Calculated properties

| Compound | Space group | Case | Method | Remark | Formation energy from the elements [eV/atom] | experiment |
|---|---|---|---|---|---|---|
| ordered In0.5Ga0.5P0.25As0.25Sb0.5 | No. 38 | - | MS1 | - | -0.16 | - |
| MoPt2Se3Te3 | No. 8 | - | PET-OMat-S (machine-learned potential) | doubtful: it includes the strain energy of another functional's geometry | -0.23 | - |
| ordered InP0.375Sb0.625 | No. 8 | Cm ordering, 46% unlike pairs | PBEsol | - | -0.08 | - |
| AgInGa5 | P4/mmm | - | PBEsol | - | 0.05 | - |
| Y2WMoSn2C | No. 8 | - | SOGGA | doubtful: it includes the strain energy of another functional's geometry | -0.38 | - |
| PbZnS2 | No. 123 | - | MACE-MPA-0 (machine-learned potential) | - | -0.31 | - |
| ordered LiMg0.5Cd0.5As | No. 115 | - | HSE06 | - | -0.72 | - |
| Sr2GaSiN | No. 11 | - | MS2 | doubtful: it includes the strain energy of another functional's geometry | -0.57 | - |
| NiGe | I4/mmm | - | HSE06 | doubtful: it includes the strain energy of another functional's geometry | -0.21 | - |
| ordered Rb1.5K0.5CuP | No. 6 | - | PET-MAD-S 1.6+D3(BJ) (machine-learned potential) | - | -0.40 | - |
| Au6GaBi | Pmm2 | - | HSE06 | doubtful: it includes the strain energy of another functional's geometry | 0.00 | - |
| BaZn2As2 | P-3m1 | - | vdW-DF-cx | doubtful: it includes the strain energy of another functional's geometry | -0.68 | - |
| Cu3AuSn6 | R-3m | - | PET-OMat-S (machine-learned potential) | - | -0.05 | - |
| Sc4AgMg2In | No. 166 | - | r²SCAN | - | -0.25 | - |
| CaHfSiO5 | No. 15 | - | MACE-MPA-0 (machine-learned potential) | - | -3.39 | - |
| Sn2Zn3Te2O3 | No. 1 | - | r²SCAN | - | -0.88 | - |
| Hf4S6SeTe | P3m1 | - | LDA | doubtful: it includes the strain energy of another functional's geometry | -1.53 | - |
| K6AsBi | No. 187 | - | SCAN+rVV10 | - | -0.43 | - |
| SrMgF4 | No. 63 | - | SOGGA | doubtful: it includes the strain energy of another functional's geometry | -3.64 | - |
| CsLiHgTe2 | No. 119 | - | PET-MAD-S 1.6 (machine-learned potential) | - | -0.93 | - |
| HgMoO4 | No. 88 | - | HSE06 | doubtful: it includes the strain energy of another functional's geometry | -1.34 | - |
| BaSbS2F | No. 14 | - | r2SCAN+D3(BJ) | - | -2.04 | - |
| Al2CS | No. 122 | - | PBEsol | - | -0.57 | - |
| VZrS4 | No. 82 | - | PET-OMat-S (machine-learned potential) | - | -0.90 | - |
| ordered CrGaSe0.5S2.5 | No. 8 | FM | LDA | - | -0.75 | - |
| Ru2PtNiAl4 | No. 99 | - | HSE06 | - | -0.94 | - |
| CaLaPd2As2 | No. 164 | - | RPA@r2SCAN | doubtful: it includes the strain energy of another functional's geometry | -1.15 | - |
| MgGeN2 | No. 166 | - | RPA@r2SCAN | - | -0.47 | - |
| WC | No. 225 | - | LDA | - | 0.18 | WC (P-6m2): formation enthalpy -41 kJ/mol, or -0.212 eV/atom (298 K) |
| In6AlP3As4 | No. 160 | - | PBEsol | - | -0.08 | - |
| YLu2Au3 | No. 123 | - | LAK | doubtful: it includes the strain energy of another functional's geometry | -0.84 | - |
| Lu6Ga2N | No. 225 | - | r²SCAN | - | -0.69 | - |